## CaRuCuSi₂ in I-4m2
hybrid DFT (HSE06) results
remark: doubtful: it includes the strain energy of another functional's geometry
ΔHf: -0.52 eV/atom